Q: What does DFT-r2SCAN give for interstitial C at the coincidence interface of C54 TiSi2(001) with N-terminated wurtzite AlN(000-1) (lowest-energy configuration, one solute atom per 0.79 nm² of interface, 4:9 surface-cell coincidence, in-plane rotation of 0.1°, in-plane strains of 2.5% and 1.9% in AlN, a the shortest and c the longest lattice vector) (remark: an idealized interface, with no sites tried inside the AlN)?
A: The distance from the C solute to the nearest Si atom is 1.96 Å, the distance from the C solute to the nearest Ti atom is 2.59 Å, the C solute charge from Bader analysis is -2.55 e and the Voronoi volume of the C solute is 11.3 Å3.

Q: What does DFT-r2SCAN give for an O atom (bonded to 1 In and 2 Ga; 3.01 Å from the defect) at an O vacancy holding two H (charge +2; as one H on metal and a hydroxyl; the missing O was bonded to 1 In, 1 Ga and 1 Zn; nearest metals Ga at 2.1 Å, Zn at 2.2 Å, In at 2.7 Å, Ga at 2.8 Å and Zn at 3.1 Å) in a-In–Ga–Zn–O with cation ratio In:Ga:Zn = 1:4:1 (remark: such values missed their lab check; a learned potential made the glass)?
A: The ¹⁷O QCC (C_Q) is 6.56 MHz and the EFG asymmetry parameter η is 0.19.

Q: What does r2SCAN-D4/SMD//B3LYP-D4 give for aqueous Si–N cleavage in a silicon nitride cluster model (ring SiF2NH(SiH2NH), site SiF2-NH, etchant HF) (3 additional explicit water molecules, 1 M etchant, associative mechanism) (remark: this method missed its lab check; ωB97M-V's Si-N barriers are far below those from measured etch rates)?
A: The activation free energy at 25 °C (largest rise from the reactants or any earlier minimum) is 27.8 kJ mol⁻¹ and the lg(k/s⁻¹) per bond from Eyring theory at 25 °C and c(etchant) = 1 mol/L is 7.9.

Task: estimate the LAK with a full core hole on r2SCAN geometries result for an O atom (neighbours Ga at 1.81 Å (which has 4 O), Ga at 1.86 Å (4 O)) in a-In–Ga–Zn–O with cation ratio In:Ga:Zn = 1:2:1 (non-defective cell, melt-quench realization 8, spectrum broadened by 1 eV, photon energies calibrated using the experimental ZnO peak) (remark: such values missed their lab check; a learned potential made the glass).
Answer: O K-edge onset energy (σ = 0.25 Mb) 531.82 eV, E_centroid (O K-edge XAS, 528–548 eV) 538.58 eV, energy position of peak 1 of 2 in the O K-edge X-ray absorption near-edge structure 535.2 eV and O K-edge absorption peak energy (2nd of 2 peaks) 538.5 eV

Task: estimate the DFT-PBEsol result for cubic scandium trialuminide [Pm-3m, No. 221] (L12 phase, under P = 8 GPa, shear on the (111) plane in the [11-2] direction, remaining stress components relaxed, shear stress and strain referred to the hydrostatically compressed state) (remark: not checked against measurements).
Answer: τ_ideal (true shear stress, first peak) 8.48 GPa and critical engineering shear strain at the stress peak 17.5 %

Task: estimate the DFT-PBEsol result for the band of the Si-N stretch of N bonded to two C and Si (mixed with the symmetric N-C stretch of CH3 bonded to N; motion of the slab's own bonds; one mode per cell) at the reacting site after the step SiMe3(NMe2) → SiMe3* + NMe2* on bare α-quartz SiO2(0001), closed by siloxane bridges (1.4 nm² cell) (remark: not checked against measurements; the product may have lower forms; less sure, as it couples to atoms that were held).
Answer: surface-normal component of the infrared intensity per cell 26 km/mol

Task: estimate the CCSD(T)//ωB97X-D3(BJ) result for the gas-phase dissociation MoCpCl(CO) → MoCpCl + CO (remark: not checked against measurements; some of this molecule's thresholds have a large triples correction).
Answer: bond dissociation energy at 0 K 1.34 eV

Q: What does DD-PBE0 on HSE06 geometries give for the W-Sc pair (W_Hf–Sc_Hf) in monoclinic hafnium dioxide (charge -1, spin 1, about C1 symmetry, nucleus: Sc with 7 O at 2.07 to 2.35 Å, part of the defect, 3.25 Å from the atom with the most spin) (remark: not checked against measurements)?
A: The CQ(⁴⁵Sc) is -9.81 MHz.

Q: What does rev-vdW-DF2 give for a single S adatom on bare NiSi(010), in the setting Pnma, whose b is the shortest axis (remark: the same calculation in r2SCAN+rVV10 missed its lab check on barriers; probably depends on the cell's size; the thin slab distorts; the surface is metastable, as it has a lower form)?
A: The activation energy for adatom hopping along the easiest direction is 0.625 eV and the activation energy for adatom hopping in the second easiest direction is 1.317 eV.

Q: What does r2SCAN with semicore states give for a Ga atom (bonded to 4 O at 1.83 to 1.85 Å) in Ga2O3 in the amorphous phase (quenched sample no. 6, free of defects) (remark: such values missed their lab check; a learned potential made the glass; the sign means little, as η is near 1)?
A: The ⁷¹Ga C_Q is -15.0 MHz.

Q: What does DFT-PBEsol give for randomly distributed Ar_Ru substitutional defects in hexagonal ruthenium metal [P63/mmc, No. 194] (6.2 defects per 100 lattice sites)?
A: The typical nearest-neighbour Ar–Ar separation is 2.93 Å, the typical separation of Ar from its nearest Ru neighbour is 2.55 Å and the typical nearest-neighbour Ru–Ru separation is 2.57 Å.

Q: What does HISS give for sulfur on the oxygen site near the a-Al2O3/1L-MoS2 interface (6.6 Å from interface 1 in a-Al2O3, coordinated by 3 Al) (remark: one site in one model; includes a wider rearrangement of the stack; the same calculation in HSE06 missed its lab check)?
A: The effective U for charge state +1 is -1.92 eV.